{"formula": "cubic-derived (Fm-3m) ZrO2 (110) film with 8 layers of metal ions and vacuum on both sides", "case": "H2O adsorbed on both faces, 3 per 36 Å² on each", "xc": "r²SCAN+rVV10", "remark": "not checked against measurements; the film left that phase as it relaxed, and what it became depends on the search", "surface excess energy per unit area relative to the parent crystal and gaseous H2O at 0 K, averaged over both sides [J m⁻²]": -0.566, "ΔE vs. bulk m-phase (P21/c) and free H2O at 0 K [meV per cation]": -22.9}
{"formula": "O_i in the interfacial region of SiO2 on Si(111)", "case": "on the amorphous SiO2 side of interface 1 at 2.9 Å, 1 O + 1 Si neighbours in the 0 state and 2 Si in the -2 state", "xc": "HSE06", "remark": "one site in one model; one charge is only metastable; includes a wider rearrangement of the stack; this method missed its lab check", "E_t − E_v (-1/-2), Si [eV]": -0.36, "trap depth below the Si conduction band, -1/-2 transition [eV]": 1.48, "defect level (-1/-2) above E_V of a-SiO2 [eV]": 3.18, "energy from the -1/-2 transition level up to the amorphous SiO2 CBM [eV]": 4.29}
{"formula": "monolayer of WS2", "case": "one impact of a neutral 25 eV Ar atom, incident along the normal, on a line that passes 0.49 Å from S at the top and 1.42 Å from W 1.6 Å below the top, slab at 0 K, depths below the host's highest atom, negative above it", "xc": "r²SCAN molecular dynamics", "remark": "one trajectory, not a mean", "kinetic energy (KE) of the bombarding particle after 51.5 fs [eV]": 0.98, "kinetic energy (KE) of the bombarding particle after 70.4 fs [eV]": 3.28, "kinetic energy (KE) of the bombarding particle after 85.4 fs [eV]": 4.54, "kinetic energy (KE) of the bombarding particle after 99 fs [eV]": 4.94, "kinetic energy (KE) of the bombarding particle after 112.3 fs [eV]": 5.02}
{"formula": "P_Zr in a-Ru50Zr50", "case": "average over sites", "xc": "r²SCAN", "remark": "not checked against measurements; a learned potential made the glass; only 1 site gave a value; sites were chosen for an easy hop of the host's atom", "E_m (hop into adjacent Zr vacancy) [eV]": 0.17}
{"formula": "InAlP2", "sg": "P-4m2", "case": "Y on In's site", "xc": "r²SCAN", "d_NN(Y–P) at q = 0 [angstrom]": 2.68, "displacement of Y from the lattice site in charge state 0 [angstrom]": 0.02}
{"formula": "N2 adsorbed on the (0001) surface of ruthenium precovered with 1.3 dmpd per nm²", "case": "1.59 nm² cell, dmpd: 2,4-dimethylpentadienyl", "xc": "rev-vdW-DF2", "closest N(ads)–Ru(surf) contact [angstrom]": 1.95, "N-N bond length of the adsorbed species [angstrom]": 1.12}
{"formula": "beta-Ga2O3", "sg": "#12", "case": "(Mg_Ga–Sn_Ga) defect complex, charge +1, spin 1/2, on the Ga site with 6 O at a mean 2.00 Å and the Ga site with 6 O at a mean 2.00 Å, about C1 symmetry, nucleus: Ga with 4 O at 1.81 to 1.92 Å, 1.92 Å from the atom with the most spin", "xc": "DD-PBE0 on HSE06 geometries", "remark": "the isotropic part lacks core polarization", "Fermi contact term for ⁶⁹Ga [MHz]": -74.6, "⁶⁹Ga anisotropic hyperfine parameter b (A∥ = a + 2b) [MHz]": 2.11}
{"formula": "rupture of the Y–O linkage of Y(OH)2(H2O)–OSi(OH)3 (a molecular model of yttrium silicate) on reaction with HF in water", "case": "3 extra explicit H2O, [etchant] = 1 M, incoming ligand coordinates to the metal first", "xc": "ωB97M-V/SMD//B3LYP-D4", "remark": "this method missed its lab check; the change with temperature is unreliable; the metal has fewer neighbors than in many solids, so may react far more easily than its film; the metal may hold too few waters; ωB97M-V's barriers on metals are below measured ones; forms with a further bridge, which can be much lower, were left out", "activation free energy at 80 °C (largest rise from the reactants or any earlier minimum) [kJ mol⁻¹]": 37.3, "log10 of the Eyring rate constant per bond (s⁻¹) at 80 °C and 1 M etchant": 7.3}
{"formula": "Rh_5 on bare La2O3(0001) (hexagonal phase)", "case": "unreacted on the surface", "xc": "rev-vdW-DF2", "remark": "the same calculation in r2SCAN+rVV10 missed its lab check", "E(heaped or upright) − E(flat-lying) [eV]": -0.85}
{"formula": "the reaction N2H4* → 2 NH2* on Ir(111) precovered with 7.8 F per nm²", "case": "1.03 nm² cell", "xc": "harmonic transition-state theory on r²SCAN+rVV10//rev-vdW-DF2", "remark": "the same calculation in rev-vdW-DF2 missed its lab check on clean surfaces' barriers; any barrier to entering the layer is left out", "base-10 logarithm of the reaction probability per incident gas molecule at 300 °C, if not blocked by the layer": 0.0}
{"formula": "pristine (001) facet of m-HfO2", "case": "surface Hf atom (bonded to 4 O and 2 H; 0.9 Å below the adsorbate-free surface's top heavy atom) beside reacted SiH3(NiPr2) (split into C6H16NSi (on Hf and O) and H (on Hf)), θ = 0.95 nm⁻²", "xc": "PBEsol ΔSCF on r²SCAN+rVV10 geometries", "remark": "its lab check passed, but had no case like this; the surface is metastable, as it has a lower form; its calibration, in a metal, may not carry over; other products may be lower; less sure for a transition metal in a compound", "Hf 4f7/2 core ionization energy (relative to the vacuum level of the surface with no adsorbate, calibrated using one experimental peak) [eV]": 21.63}
{"formula": "GaAs", "sg": "F-43m", "case": "O on As's site at the Ga core of the Frank partial of vacancy type, Burgers vector 1/3⟨111⟩, line along ⟨110⟩, fault plane (111), lowest core structure found, one defect per 16.0 Å of line", "xc": "r²SCAN", "d_NN(O), bulk, q = +1 [angstrom]": 2.01, "Löwdin charge of O in the bulk, charge state +1 [e]": -0.67}
{"formula": "oxygen interstitial near the heterointerface of an amorphous HfO2 film on amorphous Al2O3", "case": "layer: amorphous Al2O3, distance from interface 1: 1.7 Å, bonded atoms: 2 Al + 1 Hf (charge +2), 3 Al (charge -2)", "xc": "HSE06", "remark": "one site in one model; includes a wider rearrangement of the stack; its depth differs with its charge; this method missed its lab check", "effective correlation energy U (negative for negative-U behavior), charge state -1 [eV]": -0.86}
{"formula": "clean Al(111)", "case": "reaction ZnEt* → Zn* + Et* (further dissociation; following ZnEt2 → ZnEt* + Et*; the grafted Zn is bonded to three Al of the surface), slab model with a 1.10 nm² lateral cell", "xc": "rev-vdW-DF2//r²SCAN+rVV10", "remark": "not checked against measurements", "E_rxn [eV]": 0.16, "ΔE to the best-site product found [eV]": -0.17}
{"formula": "(Li, Hf) co-doped layered hexagonal AlN with 12.5% Li and 25% Hf on the cation sites, layers held flat", "case": "zero stress, one Al30Hf12Li6N48 special quasirandom structure (SQS)", "xc": "r²SCAN+rVV10", "remark": "not checked against measurements", "relative energy with respect to the wurtzite phase [meV per formula unit]": 32.7}
{"formula": "chlorinated α-Al2O3(0001) surface holding 5.1 bridging OH and 5.1 terminal Cl per nm²", "case": "N atom (in C4H13N2Si; bonded to 2 C and Si, and to Al of the surface) of the adsorbed product of the step O-H* + SiH(NMe2)3 → O-SiH(NMe2)2* + HNMe2, θ = 0.73 nm⁻²", "xc": "PBEsol ΔSCF on r²SCAN+rVV10 geometries", "remark": "its lab check passed, but had no case like this; the product may have lower forms", "N 1s core ionization energy (relative to the vacuum level of the surface with no adsorbate, calibrated using one experimental peak) [eV]": 406.70}
{"formula": "wurtzite ZnO", "sg": "P63mc", "case": "Cr on Zn's site, charge +1, 3 unpaired electrons, no free-carrier scattering, 1e20 defects/cm³", "xc": "HSE06 (partly with r²SCAN force constants) + T-matrix and Boltzmann transport", "remark": "the same calculation in r2SCAN missed its lab check on dopants that give free carriers; the defect's scattering is probably a little low; leaves out scattering by the defect's spin or reorientation; the longest shear waves are probably too slow", "⟨τ_ph-def⁻¹⟩ at 0.5 THz [ns⁻¹]": 0.095, "⟨τ_ph-def⁻¹⟩ at 1 THz [ns⁻¹]": 1.5}
{"formula": "one Sr atom on substrate-free monolayer 1H-TaS2 with one vacant Ta site", "xc": "rev-vdW-DF2", "remark": "the same calculation in r2SCAN+rVV10 missed its lab check", "energy change on moving one Sr atom from the bulk to the transition state for crossing the sheet [eV]": -2.85, "energy at the through-sheet saddle point with respect to an adatom on the defect-free sheet [eV]": 0.31}
{"formula": "single Ir_Si defect 2.7 Å beneath the Si-terminated IrSi(011) surface", "case": "axis convention b < a < c", "xc": "RPBE on rescaled rev-vdW-DF2 geometries", "remark": "the same calculation in rev-vdW-DF2 missed its lab check on pure metals; a whole plane shifted sideways, so it may depend on the slab's size; reference state: a whole plane shifted sideways, so it may depend on the slab's size", "segregation energy relative to the equivalent site 4.5 Å below the surface (negative if this site is favored) [eV]": 0.37}
{"formula": "amorphous HfSiO4 network", "case": "reaction Si-O + HBr → Si-Br + H-O of one molecule with one Si-O bond, attack on Si with 4 O ligands, at one bond of length 1.61 Å selected for a low TS, leaving O attached to 1 Si and 1 Hf at 109° relative to the bond", "xc": "transition-state theory on r²SCAN+rVV10", "remark": "not checked against measurements; a learned potential made the glass; other bonds change too; may be several orders of magnitude too high; the search is unsure in glasses with a metal; rough, as the saddle's unstable mode wasn't resolved; the attacked bond doesn't fully break; a higher saddle may lie on the way; no tunnelling or back reaction", "base-10 logarithm of the per-bond reaction rate in s⁻¹ under equilibrium with the gas phase (p = 1 bar, T = 25 °C)": -2.4}
{"formula": "hexagonal Co", "sg": "#194", "case": "suspended (0001)-oriented film, 1.19 nm in thickness,, thickness: 6 atomic layers, top-side adsorbate: ordered H at 9.6 atoms/nm², temperature: 300 K, transport direction: [1-100]", "xc": "RPBE on rescaled PBEsol geometries", "remark": "not checked against measurements; for the clean film: a lower magnetic state may have been missed", "ballistic conductance relative to the clean film along the same crystal direction": 0.954}
{"formula": "zinc-blende SiGe", "case": "Ni_Si center, an ordered alloy, charge +1, spin 1/2, about C3v symmetry, nucleus: Ge with 1 Ni at 2.34 Å and 3 Si at 2.39 to 2.43 Å, 2.34 Å from the atom with the most spin, mean of 3 alike", "xc": "HSE06", "remark": "sensitive to the k-mesh; rough, as it's sensitive to the k-mesh; the isotropic part lacks core polarization", "⁷³Ge Fermi contact hyperfine interaction [MHz]": -14.4, "⁷³Ge axial hyperfine parameter b (defined by A∥ = a + 2b) [MHz]": -1.09}
{"formula": "amorphous indium gallium zinc oxide with an atomic ratio of In:Ga:Zn = 1:1:2", "case": "Zn atom (bonded to 3 O; to 4 O without the defect; 2.68 Å from the defect) at an O vacancy (charge 0; the missing O was bonded to 1 In, 1 Ga and 2 Zn; nearest metals Ga at 1.6 Å, In at 1.6 Å, Zn at 2.7 Å, Zn at 2.9 Å and Ga at 3.1 Å)", "xc": "r²SCAN", "remark": "such values missed their lab check; a learned potential made the glass", "nuclear quadrupole coupling constant C_Q of ⁶⁷Zn [MHz]": 54.7, "η (EFG)": 0.55}
{"formula": "β-Si3N4(0001) slab with 6.0 F and 6.0 NH per nm² on its surface", "case": "surface F atom (bonded to Zr of the adsorbate; accepting 3 H bonds from N; 0.4 Å above the adsorbate-free surface's top heavy atom) beside reacted Zr(NMe2)4 (split into C6H18FN3Zr (with F from the slab, with no bond to the surface) and C2H6N (on Si)), θ = 0.67 nm⁻²", "xc": "HSE06 ΔSCF on r²SCAN+rVV10 geometries", "remark": "its lab check passed, but had no case like this; other products may be lower", "F 1s core ionization energy (relative to the vacuum level of the surface with no adsorbate, calibrated using one experimental peak) [eV]": 689.63}
{"formula": "cubic BN", "case": "(Be_B–O_N) defect complex, charge 0, atom: O with 3 B at 1.60 Å and 1 Be at 1.70 Å, part of the defect", "xc": "r²SCAN", "ground-state partial charge on oxygen from Bader analysis [e]": -1.61}
{"formula": "amorphous indium-zinc oxide (1:1 In:Zn)", "case": "In atom (bonded to 6 O at 2.07 to 2.31 Å), no defects, quench #6", "xc": "HSE06 on r²SCAN geometries", "remark": "such values missed their lab check, which had only other elements; a learned potential made the glass", "¹¹⁵In quadrupole coupling C_Q (eQV_zz/h) [MHz]": -226}
{"formula": "pseudomorphic Al0.25Ga0.75N layer on a GaN(0001) substrate", "case": "Al atom (bonded to 4 N at 1.87 to 1.91 Å; 2.3 Å from the defect's centre; 0.9 Å into the Al0.25Ga0.75N from the interface at the N face (000-1) of GaN) at interstitial H (charge +1; 2.3 Å into the Al0.25Ga0.75N from the interface at the N face (000-1) of GaN) in a stack", "xc": "HSE06", "remark": "one small model of the interface; the alloy is an ordered stand-in", "ground-state intrinsic atomic orbital charge q_IAO of Al [e]": 1.10}
{"formula": "double N substitution at adjacent upper and lower Se sites of an isolated 2H-MoSe2 monolayer", "xc": "r²SCAN+rVV10 with spin–orbit coupling", "remark": "such values missed their lab check", "(0/−) defect level above the top of the valence band [eV]": 1.29, "(0/−) defect level below the bottom of the conduction band [eV]": 0.17, "defect level ε(0/-1) with respect to the vacuum level [eV]": -4.19, "(−/2−) defect level above the top of the valence band [eV]": 1.46, "(−/2−) defect level below the bottom of the conduction band [eV]": 0.00, "defect level ε(-1/-2) with respect to the vacuum level [eV]": -4.02}
{"formula": "(Be, Ti) co-doped layered hexagonal AlN with 25% Be and 25% Ti on the cation sites, layers held flat", "case": "zero stress, one Al24Be12Ti12N48 special quasirandom structure (SQS)", "xc": "r²SCAN+rVV10", "effective coordination number (ECN) of Al": 4.5, "average bond length of Al [angstrom]": 1.929, "effective coordination number (ECN) of Be": 3.3, "average bond length of Be [angstrom]": 1.792, "effective coordination number (ECN) of Ti": 4.5, "average bond length of Ti [angstrom]": 1.958}
{"formula": "AlN(0001) slab with three F adatoms per four first-layer Al atoms", "case": "P atom (bonded to 3 H, and to Al of the surface) of intact adsorbed PH3, θ = 1.00 nm⁻²", "xc": "PBEsol ΔSCF on r²SCAN+rVV10 geometries", "remark": "its lab check passed, but had no case like this; the slab has an unscreened polarization field; the slab's own field lowers the top's lines by roughly 0.55 eV against the substrate's; a bond of the surface opens", "P 2p3/2 core ionization energy (relative to the vacuum level of the surface with no adsorbate, calibrated using one experimental peak) [eV]": 137.15}
{"formula": "amorphous gallium-zinc oxide (1:1 Ga:Zn)", "case": "O atom (bonded to 2 Ga and 2 Zn; 3.00 Å from the defect) at an O vacancy with one H 2.2 Å away (charge -1; as H on metal; the missing O was bonded to 1 Ga and 3 Zn; the metals nearest to the vacant site are Ga at 1.5 Å, Zn at 1.7 Å, Zn at 1.8 Å, Zn at 2.0 Å and Ga at 3.3 Å)", "xc": "LAK on r²SCAN geometries", "remark": "such values missed their lab check; a learned potential made the glass; metals trap two of the electrons", "NQCC C_Q for ¹⁷O [MHz]": -2.61}
{"formula": "amorphous In-Zn oxide (In:Zn = 2:1)", "case": "In atom (bonded to 5 O at 2.02 to 2.64 Å), defect-free, quenched sample 3", "xc": "HSE06 on r²SCAN geometries", "remark": "such values missed their lab check, which had only other elements; a learned potential made the glass", "¹¹⁵In quadrupole coupling C_Q (eQV_zz/h) [MHz]": 412}